DFT results

[r2SCAN] In2PAs in Cm, neutral As-on-In antisite (site 2 of 4), 32-atom cell, from the pure elements: energy of formation = 2.18 eV
[HSE06] GaAl3P2As2 in R3m, no. 160, neutral gallium vacancy, 32-atom cell, from the pure elements (remark: doubtful: it includes the strain energy of another functional's geometry): energy of formation = 5.15 eV
[rVV10] Hf2ZrTaS8 in P2/m, neutral S vacancy (site 4 of 4), 24-atom cell, from the pure elements: energy of formation = 3.35 eV
[HSE06] W2TiMoTe8 in P-6m2, no. 187, neutral oxygen interstitial defect, 36-atom cell, from the pure elements (remark: doubtful: it includes the strain energy of another functional's geometry): energy of formation = -0.74 eV
[r2SCAN] MgPb5S2Se4 in P-1, no. 2, neutral lead vacancy (next to 6 Se), 36-atom cell, from the pure elements (remark: doubtful: it includes the strain energy of another functional's geometry): energy of formation = 2.00 eV
[vdW-DF] ScGeNbO6 in P42nm, no. 102, neutral oxygen vacancy (site 3 of 3), 36-atom cell, from the pure elements (remark: doubtful: it includes the strain energy of another functional's geometry): energy of formation = 3.96 eV
[r2SCAN+D3(BJ)-ATM] NaYP2S6 in P-1, no. 2, neutral sulfur vacancy (site 2 of 6), 40-atom cell, from the pure elements (remark: doubtful: it includes the strain energy of another functional's geometry): energy of formation = 1.42 eV
[PBEsol] CaCu2Zn3 in P6/mmm, no. 191, neutral zinc vacancy, 36-atom cell, from the pure elements: energy of formation = 1.29 eV
[LDA] Cu3ZnAl2 in Imma, no. 74, neutral antisite zinc on the copper sublattice (14-fold site), 24-atom cell, from the pure elements (remark: doubtful: it includes the strain energy of another functional's geometry): energy of formation = 0.74 eV
[PET-OMat-S (machine-learned potential)] Ba2YAg3Bi4 in P-4m2, no. 115, neutral bismuth vacancy (site 1 of 3), 30-atom cell, from the pure elements: energy of formation = 0.61 eV
[HSE06] Cd2SnO4 in Pbam, neutral Cd interstitial, 28-atom cell, from the pure elements (remark: doubtful: it includes the strain energy of another functional's geometry): energy of formation = 5.14 eV
[PET-OMat-S (machine-learned potential)] Ba2SiSSe3 in P21/m, no. 11, neutral barium vacancy (11-fold site), 28-atom cell, from the pure elements: energy of formation = 6.23 eV
[PET-OMat-S (machine-learned potential)] Pt3AuAs8 in R-3, neutral As vacancy (next to 1 As, 1 Au and 2 Pt), 24-atom cell, from the pure elements: energy of formation = 1.91 eV
[r2SCAN+D3(BJ)-ATM] MgZn6O7 in Imm2, no. 44, neutral oxygen vacancy (site 1 of 4), 28-atom cell, from the pure elements: energy of formation = 5.18 eV
[SevenNet-l3i5 (machine-learned potential)] SrCa2Pt in Pnma, no. 62, neutral oxygen interstitial defect, 32-atom cell, from the pure elements: energy of formation = -5.23 eV
[MS-PBEl] TiRh2Al8 in Immm, no. 71, neutral rhodium vacancy, 33-atom cell, from the pure elements (remark: doubtful: it includes the strain energy of another functional's geometry): energy of formation = 3.68 eV